When a C atom (in C12H14O3Y; bonded to 3 C and Y; C-C 1.41 to 1.49 Å, C-Y 2.71 Å) of the adsorbed product of the step O-Y(MeCp)2* + O3 → O-Y(MeCp)(MeCpO3)* (earlier: Y(MeCp)3 binds at O-H and loses MeCp as MeCpH) on silanol-terminated SiO₂ (α-cristobalite, (101) face) with 4.9 single ≡Si–OH sites per nm² (coverage 0.61 × 10¹⁴ cm⁻²) is calculated with r2SCAN ΔSCF on r2SCAN+rVV10 geometries (remark: not checked against measurements; the product may have lower forms), the core-level C 1s binding-energy shift (relative to C bonded to 3 C and Y in gaseous Y(MeCp)3) is 0.64 eV, the initial-state part of the C 1s shift (relative to C bonded to 3 C and Y in gaseous Y(MeCp)3) is 1.09 eV and the final-state (screening) part of the C 1s shift (relative to C bonded to 3 C and Y in gaseous Y(MeCp)3) is -0.45 eV.